Simulation summary

r2SCAN+U gives LaVO$_{3}$ (lanthanum vanadite) (space group Pnma) (remark: without LO-TO splitting) a highest optical phonon frequency at Γ of 676 1/cm.